A neutral Sn-on-Ge antisite in Sr2SnGe2 (P4/mbm) (30-atom cell) was studied in HSE06, where its density of states within about 0.4 eV of the Fermi level equals 0.359 states/eV per atom.

Within MGGAC, Al substituting for Si in Pd2Si (Fm-3m) (1 in 8) is found to have a density of states within about 0.4 eV of the Fermi level of 0.424 states/eV per atom.

Within HISS, a neutral Mo vacancy (site 4 of 5) in TaMo7N8 (Cm) (32-atom cell) is found to have a density of states within about 0.4 eV of the Fermi level of 0.294 states/eV per atom.

Within optB86b-vdW, neutral antisite Ni on the Pt sublattice in Fe3PtNi4 (#139) (supercell size: 32 atoms) is found to have a density of states within about 0.4 eV of the Fermi level of 0.903 states/eV per atom, a spin polarisation near the Fermi level of -59.10 %, a net spin moment of the cell of 45.8 μB and a largest spin moment on one atom of 2.806 μB.